compound; symmetry; case; method; surface energy σ [J/m2]
Hf₃Ge₂As₄; Pnma; (102) facet; r2SCAN+rVV10; 1.36